DFT results

rev-vdW-DF2 predicts that substitutional Ni on the Se site in freestanding 2H-WSe<sub>2</sub> monolayer (remark: such values missed their lab check) has an acceptor level (0/−) above E<sub>v</sub> of 1.56 eV, an acceptor level (0/−) below E<sub>c</sub> of 0.04 eV and a position of the 0/-1 defect transition level relative to E<sub>vac</sub> of -3.76 eV.

HSE06 on r²SCAN geometries gives an O atom (bonded to 1 In, 1 Ga and 1 Zn; 2.70 Å from the defect) at an O vacancy holding two H (charge +2; as one H on metal and a hydroxyl; the missing O was bonded to 2 In and 1 Zn; nearest metals In at 2.0 Å, Zn at 2.5 Å, Zn at 2.8 Å, Zn at 3.7 Å and Ga at 4.0 Å) in InGaZnO<sub>4</sub> in a low-density amorphous state at 4.75 g/cm³ (remark: such values missed their lab check; a learned potential made the glass; includes a lasting rearrangement of the glass) a ¹⁷O quadrupole coupling constant (C_Q) of 4.90 MHz.

PBE0-D3(BJ) on r²SCAN+rVV10 geometries gives the reaction Si-C + H2O → Si-OH + H-C of one molecule with one Si-C bond in amorphous SiBCN with 8% H (modelled as Si28B24N54C8H10) (at one 1.82 Å bond picked for a low transition state, with the attacked Si bonded to 3 N and 1 C, and the leaving C to 1 B and 2 Si at angles of 106° and 133° to the bond) (remark: the glass is a bond-switching model; this glass's gap and easiest reactions may be those of defects; the attacked bond doesn't fully break) a theoretical E<sub>LUMO</sub> − E<sub>HOMO</sub> at Γ for the TS cell of 4.21 eV and a theoretical Γ-point electronic gap of the cell in the reaction's final state of 4.25 eV.

HSE06 hybrid DFT predicts that a Ga dangling bond (backed by three N) with added F near the interface of SiO2 on the polar faces of Al0.25Ga0.75N (0.5 Å into the Al0.25Ga0.75N from interface 1, the metal face, (0001), of Al0.25Ga0.75N against SiO2) (remark: one site in one model; the site was built around H, so may be tight; a lower structure may be missing; the passivant doesn't stay bonded at the defect; the defect moves or rebonds away from this site; not checked against measurements) has a final-minus-initial energy of the passivation reaction, exchanging atoms with molecular F<sub>2</sub>, at E<sub>F</sub> = E<sub>v</sub> + E<sub>g</sub>/2 of Al<sub>0.25</sub>Ga<sub>0.75</sub>N of -4.17 eV and a passivation reaction energy (negative if exothermic) from HF, releasing 1/2 H2 (Fermi level at mid-gap of Al0.25Ga0.75N) of -1.26 eV.

r²SCAN+rVV10 gives a surface O atom (bonded to 2 H and Hf; donating an H bond to F; 0.5 Å above the adsorbate-free surface's top heavy atom) beside reacted HF (split into F (on Hf) and H (on O)) on hydroxyl-covered monoclinic HfO<sub>2</sub>(-111) with OH densities of 2.3 nm⁻² (terminal) and 2.3 nm⁻² (bridging) (coverage 0.76 per nm²) (remark: other products may be lower) a shortest O–H bond length of 0.97 Å, a maximum O–H bond length of 0.98 Å, a bond length d(O-Hf) of 2.27 Å and a donated H-bond length (H···F) of 1.74 Å.

rev-vdW-DF2 gives Zn(C2H5)(dmap) adsorbed on Cu(111) (dmap: 1-dimethylamino-2-propoxide) (remark: this method missed its lab check on binding energies) a Gibbs adsorption energy within the harmonic approximation at 200 °C and 10 Pa of -0.13 eV, a Gibbs adsorption energy within the harmonic approximation at 300 °C and 10 Pa of 0.15 eV and a Gibbs adsorption energy within the harmonic approximation at 400 °C and 10 Pa of 0.43 eV.

DFT (PBEsol) predicts that 5-atom Pt cluster on the Al(111) surface (unreacted with the surface) (remark: the same calculation in r2SCAN+rVV10 missed its lab check; a larger cell may hold a lower, longer shape; rests on an intact structure that is metastable against reacting with the surface) has an energy of the heaped or upright form less the flat-lying form of 1.70 eV.

harmonic transition-state theory on RPBE//rev-vdW-DF2 predicts that the dissociation of adsorbed CH<sub>3</sub>CH(CH<sub>3</sub>)NCHCHNC(CH<sub>3</sub>)CH<sub>3</sub> into adsorbed CH<sub>3</sub>CH(CH<sub>3</sub>)NCHCHNC(CH<sub>2</sub>)CH<sub>3</sub> and H on the Ni/Si-terminated NiSi(111) surface has a log10 of the reverse reaction rate per site in s⁻¹ at unit coverages and 300 °C of -0.3.